DFT results

Calculations on I8 In4 La1 Rb1 (space group No. 82) with r2SCAN+rVV10 yield a bulk modulus B of 17 GPa. Calculations on Br1 Cl1 Na2 Rb2 Sb2 Sn2 (10-14) (space group No. 160) with r2SCAN+rVV10 (remark: may be polar) yield a surface energy of 0.43 J/m². With Boltzmann equation in r2SCAN, with Si's mass set to 10.8, we obtain for As7 B7 Ge1 Si1 (space group No. 25) (temperature: 300, mass of: Si, mass: 10.8) an average lattice thermal conductivity at 300 K (BTE, r2SCAN) with the atomic mass of one element changed of 297.20 W/(m K), a maximum directional κ_L at 300 K from the r2SCAN phonon Boltzmann transport equation with one element's mass modified of 379.78 W/(m K), a r2SCAN BTE phonon thermal conductivity κ_ph in the direction of poorest heat conduction at 300 K, with one element assigned a different mass of 138.32 W/(m K), a lattice thermal conductivity anisotropy κ_max/κ_min at 300 K with one element's mass changed (BTE, r2SCAN) of 2.75, an isotopically pure average lattice thermal conductivity at 300 K (r2SCAN, BTE, one element's mass changed) of 417.48 W/(m K) and an average phonon linewidth-to-frequency ratio at 300 K from the r2SCAN Boltzmann transport equation with the mass of one element modified of 0.05 %. With anisotropic Eliashberg theory in r2SCAN, we obtain for Au6 Ra2 Th1 (space group No. 191) a superconducting transition temperature from anisotropic Eliashberg theory with the r2SCAN functional of 1.1 K. Calculations on Al4 Ge1 (space group No. 166) with r²SCAN yield an E_form of 0.13 eV/atom. With r²SCAN, we obtain for the (010) surface of Cd2ZnGaSi2As5S (space group P1) a surface energy of 0.61 J/m². Calculations on Li1 Na1 S3 Sc1 Se1 Y1 (space group No. 160) with r2SCAN, of the electrons alone, at long wavelengths yield an index of refraction (n) of 2.373 and a Δn of 0.335. With GGA-PBEsol, we obtain for Sc1 Tc2 Zr1 (space group No. 225) an E_form of -0.20 eV/atom. Calculations on Al2 Br4 Cl2 F4 H14 Mg2 O14 Zn5 (space group No. 2) with r2SCAN+rVV10 yield a calculated energy gap of 2.12 eV. Calculations on barium iodate (space group No. 60) with r2SCAN+rVV10 yield a maximum M_2 (longitudinal acoustic mode) of 79.74 10⁻¹⁵ s³/kg, a Brillouin figure (n⁷p²/ρv)_max of 1457.4 10⁻⁹ m² s/kg, a pressure derivative of the average refractive index (dn/dP) of 31.90 10⁻³ per GPa and a maximum stress-optic coefficient of 21.5 per TPa. Experimentally, Au1 Cu3 (L12, Pm-3m) has a formation enthalpy of -26.8 kJ/mol. Calculations on Au1 Cu3 (space group No. 139) with r²SCAN yield an E_form of -0.04 eV/atom. With r2SCAN+rVV10, we obtain for spinel magnesium scandium sulfide (310) a surface energy of 0.92 J/m². With phonons at Γ and the response to a field (r2SCAN), we obtain for B1 Cu2 In1 Se4 (space group No. 82) a zero-frequency dielectric constant ε(0) given to AMSET of 11.8 and a ħω_po of 25 meV. With phonons at Γ and the response to a field (r2SCAN), we obtain for Cu2HgSiTe4 (space group I-4) a zero-frequency dielectric constant ε(0) given to AMSET of 16.6 and a ħω_po of 11 meV. Calculations on As1 Br1 Cd2 (space group No. 10) with r2SCAN+rVV10 yield a calculated energy gap of 0.95 eV. Calculations on Lu2 N1 Sn1 (space group No. 194) with r²SCAN yield a ρ(300 K) of 21.4 μΩ·cm. With r2SCAN+rVV10, we obtain for O2 Pb1 Pt1 (space group No. 49) a bulk modulus B of 109 GPa. Calculations on Nb2 Ta13 (space group No. 136) with GGA-PBEsol yield a mass per unit volume of 15.54 g/cc, a ΔE vs. competing phases of 25 meV per atom and a D(E_F) of 0.89 per eV per atom. Calculations on Li4Al3NbO8 (space group R3m) with r²SCAN yield a calculated min. direct gap of 2.39 eV. Calculations on Ba2 Ca1 Sb2 (space group No. 122) (temperature: 300) with Boltzmann equation in PET-MAD, on a structure that the potential relaxed and DFT didn't yield an orientationally averaged κ_ph at T = 300 K from the BTE with MLIP force constants of 0.43 W/(m K), a BTE-calculated κ_latt in the direction of easiest heat flow at 300 K (ML interatomic potential) of 0.47 W/(m K), a smallest eigenvalue of κ_lat (ML potential, phonon BTE, T = 300 K) of 0.36 W/(m K), a κ_ph anisotropy ratio (max/min, 300 K, MLFF + BTE) of 1.33, an average lattice thermal conductivity without isotope scattering at 300 K from the Boltzmann transport equation with a machine-learned interatomic potential of 0.43 W/(m K) and a phonon ⟨Γ/ω⟩ at 300 K (MLIP, BTE) of 3.88 %. With r²SCAN, we obtain for Bi2 Cs2 Pb1 Sn1 (space group No. 19) a bulk modulus B of 9 GPa. With r2SCAN+rVV10, we obtain for CsNaGd2S4 (space group R-3m) a maximum local magnetic moment of 6.97 μ_B, a μ_0M_s of 0.00 T and a lowest energy among non-FM spin configurations, referenced to FM of -2 meV per magnetic atom. With r2SCAN+U, we obtain for chromium(II,III) fluoride (space group No. 15) a calculated energy gap of 1.18 eV. With r²SCAN, we obtain for the (010) surface of MnB (space group Cmcm) a surface energy of 2.29 J/m². Calculations on In4 S1 Te2 (space group No. 58) (temperature: 600, bands: hse06, carriers: holes, doping: 19) with AMSET without the carriers' screening of phonons (r2SCAN's bands fitted to HSE06's, with spin-orbit coupling) yield an AMSET thermopower at 600 K for 10¹⁹ cm⁻³ hole doping of 308 μV K⁻¹, a (S²σ)_max for hole doping (AMSET, T = 600 K) of 3.6 μW/(cm K²), a (S²σ)_max for hole doping along the highest-PF axis (AMSET, T = 600 K) of 4.4 μW/(cm K²), an AMSET p-type PF_best/PF_worst at 600 K and the optimal doping for the best axis of 1.4 and a peak p-type ZT at 600 K with an assumed lattice thermal conductivity of 0.20. Calculations on ScV2MoC3H (space group R3m) with r²SCAN yield a spread of the SC gap Δ(k) over the FS (r2SCAN, incl. any SOC correction) of 32 %, a r2SCAN London penetration depth λ_L in the clean limit, including any SOC correction of 73 nm, a ξ_clean (r²SCAN, incl. spin-orbit coupling correction, if any) of 11 nm, a λ⟨ω²⟩ (r2SCAN, with any SOC correction) of 1957 meV² and a logarithmic average phonon frequency ω_log in r2SCAN, including any spin-orbit correction of 28.0 meV. With r2SCAN+rVV10, we obtain for Au3 K1 Si2 Sn1 Te6 (space group No. 149) (temperature: 300) a maximum directional lattice thermal conductivity at 300 K from the Boltzmann transport equation with r2SCAN of 0.65 W/(m K), an average lattice thermal conductivity κ_L at 300 K without isotope scattering (Boltzmann transport equation, r2SCAN) of 0.42 W/(m K), a Γ_4ph/Γ_total of heat-carrying phonons at 300 K (r2SCAN, BTE) of 24.1 %, a κ-weighted median phonon MFP (r2SCAN, BTE, 300 K) of 3.2 nm, a lattice thermal conductivity along the a axis at 300 K from the Boltzmann transport equation with r2SCAN of 0.29 W/(m K) and a κ_lat,b (300 K, BTE, r2SCAN) of 0.29 W/(m K). With r2SCAN+rVV10, we obtain for Sr2CdSb2 (space group Cmc21) an average volume per atom of 33.4 Å3/atom. With r²SCAN, we obtain for the (11-23) surface of Sc2B2Se (space group P-6m2) a surface energy of 1.37 J/m². Calculations on PaSn4 (space group P4/mmm) with r²SCAN yield a magnetic moment per atom of 0.00 μ_B/atom. With r²SCAN, we obtain for La1 Nd1 O7 Zr2 (space group No. 74) an E_form of -3.77 eV/atom. In experiments on Cu2O (Pn-3m), the band gap is 2.2 eV (0 K). With HSE, we obtain for cuprite copper(I) oxide a calculated min. direct gap of 2.03 eV.